## Mg2GdLi (I4/mmm)
PBEsol+U results
net magnetic moment: 0.00 μB/atom

## Ni$_{3}$Mn (P6$_{3}$/mmc)
r2SCAN+SOC results
net magnetic moment: 1.38 μB/atom
measured: Ni3Mn (Cu3Au type, Pm-3m): saturation moment per atom 1.1 μB (0 K, ordered state)

## iron monoaluminide (Pnma)
rev-vdW-DF2 results
net magnetic moment: 0.89 μB/atom

## Cr3MnSe8 (R-3m), -1.5% biaxial strain in the (0001) plane
r2SCAN-L results
net magnetic moment: 0.81 μB/atom

## BaSrCaRuO6 (F-43m)
LDA results
remark: not the ground state
net magnetic moment: 0.12 μB/atom

## Rh4Co6NiRu (P-1)
HSE06 results
net magnetic moment: 1.57 μB/atom

## AgOsTaO$_{6}$ (P312), under biaxial strain of +1% in the (0001) plane
PBEsol results
net magnetic moment: 0.20 μB/atom

## PtSnVS$_{6}$ (P3m1)
TASK results
net magnetic moment: 0.11 μB/atom

## manganese mononitride (I4/mmm), under biaxial strain of +1% in the (001) plane
PBEsol+SOC results
net magnetic moment: 0.00 μB/atom

## Fe3Co4Ge2 (P-3m1)
LDA results
net magnetic moment: 1.32 μB/atom

## Ni$_{3}$Fe$_{7}$ (C2/m), +2% uniaxial deformation along [001], cell otherwise fixed
r2SCAN results
net magnetic moment: 2.12 μB/atom
measured: unstrained Fe0.7Ni0.3 (alloy, fcc, Fm-3m): saturation moment per atom 1.16 μB (powder, 5 K, 5 μm single-crystal particles, magnetization curve extrapolation)

## Fe3Pt8 (C2/m)
HSE06 results
net magnetic moment: 1.23 μB/atom